With r2SCAN meta-GGA, we obtain for ThMn$_3$CoP$_{12}$ (R$\bar{3}$) a density of 5.63 g/cm³, an energy above competing phases of 49 meV/atom, a cohesive energy of 4.14 eV/atom and a states at Fermi level of 0.02 per eV per atom.
Calculations on Ti$_7$Al(20$\bar{2}$1) (P$\bar{6}$m2) with r2SCAN meta-GGA yield a surface energy of 2.07 J/m2.
Calculations on Cs$_2$LuGaO$_4$ (P1) with r2SCANh yield a volume of 21.5 Å³/atom.
Calculations on SnGe$_4$Te$_5$ (Cm) with r2SCAN+rVV10 yield a magnetic moment of 0.00 μB/atom.
Calculations on HgBe$_3$Te$_4$(30$\bar{2}$) (C2) with r2SCAN meta-GGA yield a surface energy of 0.33 J/m2.
With Boltzmann equation in PET-MAD, on a structure that the potential relaxed and DFT didn't, we obtain for CoAlO$_3$ (R$\bar{3}$) (temperature: 300) a share of the lattice thermal conductivity that is tunnelling between modes at 300 K by the Boltzmann equation in a learned potential of 0.70 %, a share of the heat-carrying phonons' scattering that is by four-phonon collisions at 300 K by the Boltzmann equation in a learned potential of 2.4 %, a free path beyond which half of the heat is carried at 300 K by the Boltzmann equation in a learned potential of 64.8 nm, a lattice thermal conductivity along a at 300 K by the Boltzmann equation in a learned potential of 36.12 W/(m K), a lattice thermal conductivity along b at 300 K by the Boltzmann equation in a learned potential of 36.12 W/(m K) and a lattice thermal conductivity along c at 300 K by the Boltzmann equation in a learned potential of 34.14 W/(m K).
Calculations on the (122) surface of Ga2SbAs (Pmn21) with r2SCAN+rVV10 yield a surface energy of 0.74 J/m2.
Calculations on MgSi$_3$P$_2$(100) (I$\bar{4}$m2) with r2SCAN meta-GGA yield a surface energy of 1.06 J/m2.
Calculations on lanthanum gallium garnet (Ia$\bar{3}$d) with r2SCAN, quasi-harmonic to first order yield a mean linear thermal expansion at 300 K by r2SCAN of 7.2 10⁻⁶/K, a mean linear thermal expansion from 300 to 1000 K by r2SCAN of 8.4 10⁻⁶/K, a mean Grüneisen parameter at 300 K by r2SCAN of 1.32 and a thermal pressure coefficient at 300 K by r2SCAN of 3.37 MPa/K.
With r2SCAN meta-GGA, we obtain for Be$_2$GeO$_4$ (I$\bar{4}$2d) (temperature: 300) a lattice thermal conductivity along c at 300 K by the Boltzmann equation in r2SCAN of 49.74 W/(m K).
With r2SCAN meta-GGA, we obtain for Pt$_2$In$_2$As(01$\bar{1}$1) (P3m1) (remark: perhaps lowered by a distortion) a surface energy of 0.58 J/m2.
Calculations on the (02-21) surface of Nb12SnGe3 (R-3c) with r2SCAN meta-GGA yield a surface energy of 2.13 J/m2.
With HSEsol, we obtain for Rb$_2$Sn$_4$TeCl$_8$ (P$\bar{1}$) a calculated least direct gap of 2.77 eV and a density of 3.39 g/cm³.
Calculations on TiNbB$_4$ (Cmcm) with r2SCAN meta-GGA yield a calculated band gap of 0.00 eV.
With r2SCAN meta-GGA, we obtain for TiTaC2 (R-3m) a bulk modulus of 298 GPa.
Calculations on LiPd2Ag2 (P63/mmc) with DFT (PBEsol) yield a bulk modulus of 116 GPa.
With PBE0, we obtain for Ba3Si6O7(CN2)2N4 (P1) (remark: without LO-TO splitting) a highest zone-center phonon of 2333 cm-1.
Calculations on the (110) surface of Hf2Ta6MoSn3 (Cccm) with r2SCAN meta-GGA yield a work function of 4.14 eV.
Calculations on MgPa$_2$O$_6$ (C2/c) with HSE06 hybrid DFT yield a calculated least direct gap of 4.73 eV, a density of 8.79 g/cm³ and an energy above competing phases of 7 meV/atom.
With r2SCAN meta-GGA, we obtain for RbAgIn$_2$Te$_4$ (C2/c) a shear modulus of 9 GPa and a Young's modulus of 24 GPa.
Calculations on YAlSeS2 (Pnma) with r2SCAN+rVV10 yield a bulk modulus of 80 GPa.
With r2SCAN+U, we obtain for nickel bromate (P2$_1$) a shear modulus of 20 GPa and a Young's modulus of 50 GPa.
Calculations on BaCd4Al2 (I4/mmm) with r2SCAN, for the best-conducting or the mean polarisation yield an energy of the lowest plasmon for the best-conducting or the mean polarisation of 8.93 eV.
Calculations on RuSiSe (Pmn21) with HSE06 with spin-orbit coupling where it matters, at 300 K yield a density-of-states mass of the electrons in HSE06 of 0.92 mₑ.
With r2SCAN meta-GGA, we obtain for NbW$_3$ (R$\bar{3}$m) a magnetic moment of 0.00 μB/atom.
Calculations on Sb$_2$P$_3$N$_7$ (C2/c) with r2SCAN meta-GGA yield a formation energy of -0.21 eV/atom.
Calculations on Ba3Dy2Ag2O5Te2 (Cmc21) with r2SCAN+rVV10 yield a formation energy of -2.59 eV/atom.
With HSE06 hybrid DFT, we obtain for CsSn$_2$As$_3$ (P$\bar{4}$m2) a formation energy of -0.14 eV/atom.
Calculations on Mg$_2$HfB$_6$ (Cmmm) with r2SCAN meta-GGA yield a magnetic moment of 0.00 μB/atom.
With r2SCAN meta-GGA, we obtain for BaPbLa2Ga2O8 (P21) a density of 6.86 g/cm³, an energy above competing phases of 21 meV/atom and a cohesive energy of 5.66 eV/atom.
With r2SCAN meta-GGA, we obtain for HfZrRuPtSb$_2$ (Pmm2) a density of 10.62 g/cm³, an energy above competing phases of 3 meV/atom and a cohesive energy of 5.84 eV/atom.
Calculations on LaAsO (I4$_1$/amd) with r2SCAN, with independent particles yield a film's extinction coefficient k at 193 nm of 1.82, a film's refractive index n at 193 nm of 1.91 and a thickness for an optical density of 3 at 193 nm of 58 nm.